First-principles data

| formula | space group | case | theory | remark | result |
|---|---|---|---|---|---|
| wurtzite ZnO(10-10) hydroxylated to 3.0 terminal and 3.0 bridging OH plus 3.0 adsorbed H2O per nm² | - | surface O atom (bonded to H and Zn, and to Hf of the adsorbate; donating an H bond to O; level with the adsorbate-free surface's top heavy atom) beside reacted Hf(NMe2)4 (turned into C8H25HfN4 (with H from the slab, on O)), at a coverage of 0.75/nm² | r2SCAN on r2SCAN+rVV10 geometries | other products may be lower | Bader charge of O (ground state) -1.36 e; Bader charge of O (with the core hole, counting its charge) -0.83 e |
| ordered Hf0.5Zr0.5O2 | Pc, #7 | complex of Sc on the Hf site and Mg on the Hf site, ferroelectric orthorhombic phase with alternating (001) planes of Hf and Zr, q = -1 | r2SCAN | - | Bader charge of O (one atom 1.0 Å from the defect's centre) -0.78 e; Bader charge of O (one atom 1.7 Å from the defect's centre) -0.76 e; Bader charge of O (one atom 2.0 Å from the defect's centre) -1.32 e; Bader charge of O (one atom 2.5 Å from the defect's centre) -1.33 e; Bader charge of O (one atom 2.7 Å from the defect's centre) -1.34 e; Bader charge of Zr (one atom 2.9 Å from the defect's centre) 2.65 e |